DFT results

B2 AuCd (Pm-3m), relaxed using the r2SCAN functional by r2SCAN (remark: the lattice has imaginary phonons at 295 K in one or more functionals) => mean Fermi velocity 15.9 ×10⁵ m/s